P on Si's site near the interface of HfO2/SiO2 on Si(001), 2.1 Å beneath the top (001) surface of Si in contact with SiO₂, interface 1 / HISS (remark: one site in one model; one charge is only metastable; includes a wider rearrangement of the stack; the same calculation in HSE06 missed its lab check) / transition level above valence band of Si (0/-1): 1.52 eV
vacancy on an O site with N incorporated, near the interface of SiO₂ on Si(001) (structure model 2), z = 0.8 Å into Si, with z = 0 at interface 1 / r2SCAN meta-GGA (remark: one site in one model; one charge is only metastable; includes a wider rearrangement of the stack; its depth differs with its charge; the same calculation in HSE06 missed its lab check) / transition level above valence band of Si (0/-1): 0.85 eV
Si vacancy defect near the (001) Si/Si₄O₅N₂ interface, z = 3.4 Å into Si, with z = 0 at interface 1 / HISS (remark: one site in one model; one charge is only metastable; the defect moves or rebonds away from this site; a nearby site is lower; a lower state of another sort isn't counted; the same calculation in HSE06 missed its lab check) / transition level above valence band of Si (-2/-3): 1.76 eV